DFT results

Mg6GaGe2 (P-62m), (30-32) surface / r2SCAN / work function: 3.77 eV
Cr(IO3)(SeO3) (P3) / r2SCAN+U / shear modulus: 31 GPa / Young's modulus: 78 GPa
SrAl2O(BO3)2 (P-6) / HSE06 / computed band gap: 6.34 eV
ZrMo6O20 (P-1) / r2SCAN / static dielectric constant: 22.7
CrMn4Cu2Al5Si6 (P4mm) / r2SCAN / formation energy: -0.29 eV per atom
K2NiF5 (Pnma) / r2SCAN+U / density: 3.43 g/cm³ / energy above competing phases: 11 meV/atom
Ho6Ni2Ga (Immm) / r2SCAN / Fermi velocity: 1.87 10⁵ m/s
Y2NiS (Cmcm) / r2SCAN / resistivity at 300 K of a square wire 8 nm wide in r2SCAN, with any correction for spin-orbit coupling: 48.8 μΩ cm / Drude lifetime of the electrons at 300 K in r2SCAN, with any correction for spin-orbit coupling: 8.9 fs / phonon-limited resistivity at 77 K by Ziman's formula in r2SCAN, with any correction for spin-orbit coupling: 10.43 μΩ cm / plasma energy in r2SCAN, with any correction for spin-orbit coupling: 3.06 eV / rise of the phonon-limited resistivity with temperature at 300 K in r2SCAN, with any correction for spin-orbit coupling: 0.355 % per K / ratio of the highest to the lowest resistivity by direction in r2SCAN, with any correction for spin-orbit coupling: 6.85